- C-type Y2O3, complex formed by a N-for-O substitution and an Y-site vacancy (NO–VY): HSE06 charge-state transition level (4+/2+) referenced to the VBM 0.86 eV, charge-state transition level (4+/2+) under the CBM 4.79 eV, charge-state transition level (2+/+) referenced to the VBM 2.21 eV, charge-state transition level (2+/+) under the CBM 3.45 eV, charge-state transition level (+/0) referenced to the VBM 2.44 eV, charge-state transition level (+/0) under the CBM 3.22 eV